Simulation summary

Q: What does M08-HX give for InGa₃PSb₃ (Pmm2, no. 25) (remark: doubtful)?
A: The calculated smallest direct gap is 2.793 eV.

Q: What does SOGGA give for PuCl₃ (P6₃/m, no. 176) (+1.5% biaxial strain in the (0001) plane) (remark: doubtful)?
A: The density of states within about 0.2 eV of the Fermi level is 2.262 states/eV per atom and the spin polarisation near the Fermi level is 100 %.

Task: estimate the r²SCAN+D3(BJ) result for Pt₂S₂SeTe (P1, no. 1).
Answer: density of states within about 0.4 eV of the Fermi level 0.228 states/eV per atom

Q: What does GGA-PBEsol give for IrPdCuGa (F4̄3m, no. 216)?
A: The formation energy is -0.32 eV per atom.

Q: What does GGA-PBEsol give for NbNi2In (P4/mmm)?
A: The calculated band gap is 0.00 eV.

Q: What does PET-OMat-S (machine-learned potential) give for Mn₂FeB₂ (Cmmm, no. 65)?
A: The shear modulus (Hill average) is 123.9 GPa, the Young's modulus (Hill average) is 311.1 GPa, the Poisson's ratio (Hill average) is 0.255, the longitudinal speed of sound in a polycrystal is 7.369 km/s, the transverse speed of sound in a polycrystal is 4.224 km/s and the elastic Debye temperature is 672.7 K.

Q: What does r²SCAN+rVV10 give for TaNbCo6 (Fm-3m)?
A: The formation energy is -0.05 eV per atom.

Task: estimate the HSE06 hybrid DFT result for Ba2MgIn3 (Cm) (at 1 GPa).
Answer: calculated band gap 0.00 eV